Calculated properties

1. surface reaction AlCl(a) → Al(a) + Cl(a) over Al/Rh-terminated RhAl(110) precovered by O at 8.9 per nm², 1.01 nm² cell: harmonic transition-state theory on rev-vdW-DF2 (remark: this method missed its lab check on clean surfaces' barriers; the surface itself rearranges; the layer rearranges into a higher form than its reference, and a lower one may exist; the saddle has no imaginary mode on a rigid slab; may include a further rebuilding of the surface) log10 of the forward rate constant in s⁻¹ (200 °C) -3.0, log10 of the forward rate constant in s⁻¹ (300 °C) -0.3, log10 of the forward rate constant in s⁻¹ (400 °C) 1.6
2. amorphous ternary oxide containing gallium and zinc in a mole ratio of 2 to 1, Zn atom (bonded to 4 O; 3.96 Å from the defect) at an O vacancy (charge +2; the missing O was bonded to 2 Ga and 1 Zn; nearest metals Zn at 2.2 Å, Ga at 2.7 Å, Ga at 3.3 Å, Ga at 3.5 Å and Zn at 3.5 Å): r2SCAN (remark: such values missed their lab check; a learned potential made the glass; the sign means little, as η is near 1) quadrupole coupling C_Q of ⁶⁷Zn 29.3 MHz, field-gradient asymmetry η 0.94
3. wurtzite AlN [P6₃mc], Al monovacancy complexed with a Ga dopant on an Al site, net spin 2 μB at charge -1 and 1 μB at charge -2: HISS + one-dimensional multiphonon theory with HSE06 coupling (remark: from an extrapolated curve; other routes probably dominate; such values missed their lab check badly, and real capture can be far faster) direct multiphonon capture cross-section at 300 K (hole capture at charge -2) 7.2e-22 cm²
4. monoclinic ZrO2 [P21/c], Ge on Zr's site next to Ge on Zr's site, charge +1, spin 1/2, about Ci symmetry, nucleus: Zr with 7 O at 2.04 to 2.29 Å, 4.81 Å from the atom with the most spin, mean of 2 alike: HSE06 (remark: the isotropic part is numerically unsure by about 3 MHz; the isotropic part lacks core polarization) principal ⁹¹Zr hyperfine value (smallest in size) 0.60 MHz, principal ⁹¹Zr hyperfine value (middle in size) 0.64 MHz, principal ⁹¹Zr hyperfine value (largest in size) 0.67 MHz
5. non-crystalline In–Ga–Zn oxide with [In]:[Ga]:[Zn] = 2:3:1, Ga atom (bonded to 4 O; 3.46 Å from the defect) at interstitial H (charge -1; as a hydroxyl; nearest metals In at 2.3 Å, Ga at 2.5 Å, Ga at 2.6 Å, Ga at 2.7 Å and Zn at 3.0 Å): HSE06 on r²SCAN geometries (remark: such values missed their lab check; a learned potential made the glass; metals trap two of the electrons, and in HSE06 such forms are almost never as stable as charge +1; includes a lasting rearrangement of the glass; the sign means little, as η is near 1) quadrupole coupling C_Q of ⁷¹Ga -14.9 MHz
6. originally bare a-Al₂O₃ slab with 14.4 S atoms/nm² substituted on O sites, reaction O(surface) + 1/2 S2(g) → S(surface) + 1/2 O2(g), 1.11 nm² cell: HSE06//r²SCAN+rVV10 (remark: not checked against measurements; a rebuilt layer, which a real surface needn't reach; one patch of a glass that a learned potential made; the slab may be too thin) mean reaction energy (from zero up to this coverage) 2.41 eV
7. interstitial H in amorphous Sn-Zn oxide (Sn:Zn = 1:1), 155-atom sample no. 6: r2SCAN (remark: a learned potential made the glass; the activation energy is too high, to judge by measurements on In-Ga-Zn oxides) long-range migration barrier from the deepest site (charge +1) 1.22 eV
8. a single Co adatom on Ta(110) with Pd in a quarter of its top layer: PBEsol (remark: not checked against measurements; functionals disagree on its spin; the added element's arrangement is assumed) hopping diffusion barrier in the easiest direction 0.805 eV, barrier for exchange with a surface atom 0.671 eV
9. Pbcn-phase HfO₂ with La substituting 6.25% of the cations, compensated by O vacancies at 1.56% of O sites, clamped to the polar phase's (001) plane at -1% biaxial strain, in its own lowest orientation, one quasi-random Hf30La2O63 cell: r²SCAN+rVV10 volume per cation site 36.57 Å³, mean in-plane stress (positive if tensile) 0.6 GPa
10. non-crystalline In–Ga–Zn oxide with [In]:[Ga]:[Zn] = 5:1:6, Zn atom (bonded to 4 O; 2.97 Å from the defect) at an O vacancy (charge +2; the missing O was bonded to 1 In and 2 Zn; nearest metals In at 2.2 Å, Zn at 2.7 Å, Zn at 2.8 Å, Zn at 2.8 Å and Zn at 3.0 Å): r2SCAN (remark: such values missed their lab check; a learned potential made the glass; includes a lasting rearrangement of the glass) quadrupole coupling C_Q of ⁶⁷Zn 21.0 MHz, field-gradient asymmetry η 0.41
11. diamond-cubic Ge [Fd3̄m], substitutional Au impurity, at the measured lattice, charge -2, spin 1/2, about Cs symmetry, nucleus: Ge with 4 Ge at 2.45 to 2.46 Å, 2.45 Å from the atom with the most spin, mean of 2 alike: PBEsol on HSE06 geometries (remark: not a gapped ground state in this method; sensitive to the k-mesh; the isotropic part lacks core polarization) isotropic ⁷³Ge hyperfine coupling a -9.54 MHz, axial ⁷³Ge hyperfine coupling b (A∥ = a + 2b) -0.94 MHz
12. reaction Ru(dmbd)* → Ru(CH3C(CH)C(CH2)CH3)* + H* on Ru/Si-terminated CsCl-type RuSi(110) precovered with 14.4 Si per nm², 0.97 nm² cell, dmbd: 2,3-dimethylbutadiene: r²SCAN+rVV10//rev-vdW-DF2 (remark: the same calculation in rev-vdW-DF2 missed its lab check on clean surfaces' barriers; the barrier may be too high, as the path starts above the reactants' lowest state; the surface itself rearranges; the layer rearranges into a higher form than its reference, and a lower one may exist; the barrier may be too low, as DFT didn't follow the whole path) activation barrier from the adsorbed reactant 1.92 eV
13. P21/c HfO₂ with 6.25% of the cations replaced by Sr and 6.25% by W, stress-free, one quasi-random Hf28Sr2W2O64 cell: r²SCAN+rVV10 effective coordination number of O 3.3, mean bond length of O 2.116 Å
14. Hf diffusion along the coincidence interface between Cu (111) and the Ta-terminated (0001) face of WC-type TaN, matched at 4:3 surface cells, rotated by 30°, TaN strained by -0.6% and -0.6%: PBEsol (remark: the same calculation in r2SCAN missed its lab check; an idealized interface; may depend on the cell's width) activation energy including any defect formation (along [-101]) 1.05 eV, activation energy including any defect formation (along [1-21]) 1.05 eV, activation energy in the easiest direction minus the bulk's -0.69 eV, activation energy in the easiest direction minus the bulk's, plus the segregation energy -0.79 eV
15. I adatom on Si-terminated tetragonal WSi₂(112) at an initial O coverage of 12.9 nm⁻², 1.24 nm² cell: rev-vdW-DF2 (remark: the surface itself rearranges; may include a further rebuilding of the surface) shortest bond from adsorbate I to surface Si 2.51 Å
16. C interstitial defect in the vicinity of the nitrided SiO₂/4H-SiC{0001} polar-face interface, 5.6 Å into the amorphous SiO2 from interface 2, the C face, (000-1), of 4H-SiC against nitrided SiO2, bonded to 2 O + 1 Si at charge +2, bonded to 1 O + 2 Si at charge -2, Fermi level at the VBM of 4H-SiC, against graphite: HSE06 (remark: one site in one model; not checked against measurements) formation energy (charge +1) 3.56 eV